Simulation summary

| Crystal | System | Method | Remark | log₁₀[r(1 Torr, 25 °C)/s⁻¹] for reaction from the gas phase (r per free site) | log₁₀[r(1 Torr, 250 °C)/s⁻¹] for reaction from the gas phase (r per free site) | log₁₀[r(1 Torr, 600 °C)/s⁻¹] for reaction from the gas phase (r per free site) | log10(k/s⁻¹) for barrier crossing from the adsorbed state at 25 °C | log10(k/s⁻¹) for barrier crossing from the adsorbed state at 250 °C | log10(k/s⁻¹) for barrier crossing from the adsorbed state at 600 °C |
|---|---|---|---|---|---|---|---|---|---|
| amorphous SiO2 with 4.1 F per nm² | etch step (*O)2SiF2 + NF3(g) → (*O)SiF3 + *ONF2 (NF3 breaking the Si-O back bond), at the Si that starts bonded to F at 1.56, F at 1.58, O at 1.60 and O at 1.61 Å, whose 1.61 Å bond breaks, 1.45 nm² cell | transition-state theory on r2SCAN+rVV10 | this method missed its lab check on barriers; a lower path may exist; one patch of a glass that a learned potential made; one site of one small amorphous model; the surface is metastable, as it has a lower form | -26.6 | -14.1 | -7.2 | -21.0 | -6.6 | 1.1 |